Computed values

* strontium zinc silicide (Sr₂ZnSi) (Amm2): GGA-PBEsol bulk modulus B0 35 GPa
* L12 Pt3Sn (Pm-3m), -1% biaxial strain in the (001) plane: r²SCAN calculated density 18.06 g/cm³, avg. NN distance rNN 2.818 angstrom, shortest center-to-vertex distance in the Pt coordination polyhedron 2.818 angstrom, d_max from Pt to its first coordination shell 2.850 angstrom, εzz (z normal to the (001) plane) 1.276 %
* ordered SrMg₀.₅Zn₀.₅ (P4/mmm), shear strain of +2.25% between the [100] and [001] directions: PBEsol+SOC (remark: without LO-TO splitting) highest-frequency Γ mode without LO–TO splitting 169 cm-1
* titanium carbide (Ti₃C₂) (R-3c), at the lattice parameters of Mo₃C₂: GGA-PBEsol resistivity ρ at 300 K 46.1 micro-ohm cm
* Mg2Be4SeS5 (P1): r²SCAN electron band mass 0.40 mₑ
* barium tin oxide (BaSnO₃) (R-3): HSE theoretical direct band gap 4.907 eV [measured: BaSnO3 (Pm-3m): smallest direct gap 3.5 eV (single crystal, onset of direct absorption, approximate, ellipsometry)]
* ordered Hf₀.₅Zr₀.₅O₂ (I-4m2), at 2.5 GPa: GGA-PBEsol average volume per atom 13.8 Å^3/atom
* YHfSbO₆ (P312): GGA-PBEsol (remark: doubtful) reciprocal of the direction-averaged inverse hole effective mass 2.751 mₑ